Computed values

HF on Si-terminated C54-TiSi₂(111) | rev-vdW-DF2 | F-H bond length within the adsorbate 0.95 Å